First-principles data

[r2SCAN+rVV10] Sc(0001) on BaO(001) (rock salt type) (remark: this method failed its lab check): work of separation = 1.61 J/m², work of adhesion (at most twice the metal's surface energy) = 1.61 J/m², contact angle = 86 degrees